Q: What does r²SCAN give for BaHOI [P63mc]?
A: The lowest Γ-point phonon frequency excluding acoustic modes (imaginary reported as negative) is 17.93 cm^-1, the direction-averaged optical dielectric constant is 3.184, the zero-frequency electronic refractive index (directional average) is 1.784 and the Δn (ne − no) is 0.023.

Q: What does HSEsol give for hafnium zirconium platinum selenide (HfZrPtSe₆) [#156] (applied [112̄0]–[11̄00] shear of +3.38%)?
A: The calculated min. direct gap is 1.237 eV.

Task: estimate the HSE06 result for scandium indium aluminum nitride (ScInAl₂N₄) [#12] (at 4 GPa).
Answer: calculated min. direct gap 3.294 eV

Q: What does r²SCAN give for CdHg₂MgSSe₃ [#6]?
A: The enthalpy of formation is -0.69 eV per atom.

Q: What does PET-OMAD-S (machine-learned potential) give for the W-Al compound W₃Al [#223]?
A: The average volume per atom is 15.2 Å3/atom.

Task: estimate the HISS result for the Mn-Sn compound MnSn [#191] (remark: doubtful; without LO-TO splitting).
Answer: ω_max(Γ) 239 cm^-1

Q: What does PET-OMAD-S (machine-learned potential) give for GaAlAsSb [Pmm2]?
A: The direction-averaged lattice contribution to the thermal conductivity at 300 K is 29.96 W m-1 K-1 and the isotropic average of the lattice thermal conductivity tensor at 300 K in the absence of isotopic disorder is 30.38 W m-1 K-1.

Q: What does r²SCAN give for Pb₃Zn₂S₂Se₃ [#160] (remark: doubtful)?
A: The electron effective mass is 0.26 m_e.

Task: estimate the optB88-vdW result for the Hf-Ti-Au compound Hf₂TiAu₉ [#164] (remark: doubtful: it includes the strain energy of another functional's geometry).
Answer: enthalpy of formation -0.17 eV per atom

Q: What does PET-OMAD-S (machine-learned potential) give for InGaPBi [P3m1]?
A: The average volume per atom is 28.2 Å3/atom.

Q: What does PET-OMat-S (machine-learned potential) give for the Mn-Pb compound Mn₃Pb [#194]?
A: The C44 is 69.19 GPa, the Poisson's ratio (Voigt–Reuss–Hill average) is 0.330, the longitudinal wave velocity of the polycrystalline aggregate is 4.788 km s⁻¹, the aggregate shear-wave velocity VS is 2.411 km s⁻¹ and the θD from the mean sound velocity is 332.0 K.

Task: estimate the r²SCAN result for rock-salt PbSe [Fm-3m] (-2.4% biaxial strain in the (110) plane).
Answer: lowest Γ-point phonon frequency excluding acoustic modes (imaginary reported as negative) 18.94 cm^-1

Q: What does AK13 give for cadmium zinc sulfide (Cd₃Zn₄S₇) [#160]?
A: The electron effective mass is 0.29 m_e.

Task: estimate the PBEsol result for Al₃P₂As [#119] (+1.5% (001) biaxial strain).
Answer: lowest Γ-point phonon frequency excluding acoustic modes (imaginary reported as negative) 103.9 cm^-1, direction-averaged lattice contribution to the thermal conductivity at 300 K 42.27 W m-1 K-1, lattice thermal conductivity κ⊥ (normal to c) at 300 K 48.56 W m-1 K-1 and isotropic average of the lattice thermal conductivity tensor at 300 K in the absence of isotopic disorder 42.27 W m-1 K-1

Q: What does HSE06 give for CuHg₂GaTe₃S [#8]?
A: The enthalpy of formation is -0.35 eV per atom.

Q: What does PET-OMat-S (machine-learned potential) give for the Nb-Mo compound NbMo₇ [#123]?
A: The lowest Γ-point phonon frequency excluding acoustic modes (imaginary reported as negative) is 141.0 cm^-1.